First-principles data

Al1 O4 Sc1 Zn1 [R3m] / MACE-MPA-0 (machine-learned potential) / second-order elastic constant C44: 50.35 GPa / νH: 0.428 / polycrystalline P-wave velocity: 6.588 km s⁻¹ / polycrystalline shear wave velocity: 2.333 km s⁻¹ / θD from elastic constants: 348.5 K
ordered Cd0.5Zn0.5O [P3m1] / MACE-MPA-0 (machine-learned potential) / second-order elastic constant C44: 20.04 GPa / νH: 0.385 / polycrystalline P-wave velocity: 4.861 km s⁻¹ / polycrystalline shear wave velocity: 2.105 km s⁻¹ / θD from elastic constants: 289.7 K
Co3 Fe2 Ni3 [P4mm] / SevenNet-l3i5 (machine-learned potential) / second-order elastic constant C44: 118.5 GPa
Sn [I4/mmm] / PBEsol / second-order elastic constant C44: 14.75 GPa
Ag1 Cu3 Pt1 [R3m] / SevenNet-0 (machine-learned potential) / second-order elastic constant C44: 30.44 GPa / νH: 0.374 / polycrystalline P-wave velocity: 4.100 km s⁻¹ / polycrystalline shear wave velocity: 1.841 km s⁻¹ / θD from elastic constants: 255.5 K
Co1 O2 Sr1 [P3121] / rigid-ion Morse (force field) / second-order elastic constant C44: 22.59 GPa / maximum phonon frequency at Γ (simulation cell): 643.6 cm⁻¹ / νH: 0.367 / polycrystalline P-wave velocity: 4.791 km s⁻¹ / polycrystalline shear wave velocity: 2.197 km s⁻¹ / θD from elastic constants: 294.8 K
As1 Mn2 Na2 Sb1 [P4mm] / SevenNet-l3i5 (machine-learned potential) (remark: not the ground state; doubtful: it relaxed to a cell whose proportions differ from the given one's by over 8%) / second-order elastic constant C44: 8.78 GPa
In2Ga2SSe3 [P3m1] / SevenNet-l3i5+D3(BJ) (machine-learned potential) / second-order elastic constant C44: 6.42 GPa